Computed values

first intermediate on the reaction profile for Ta-O bond breaking in water with H₃PO₄ as the etchant (Ta₂O₅ represented by the TaO(OH)₂-OTaO(OH)₂ cluster), 6 further explicit waters, etchant at 1 mol/L, a path on which the metal first binds the new group; at this point: with the bond whole and a new group other than water on the metal
functional: ωB97M-V/SMD//B3LYP-D4
WBI of the Ta–O bond to the leaving group: 0.68
central Ta atomic charge (IAO): 1.99 e
net atomic charge of the leaving O from IAO population analysis: -0.79 e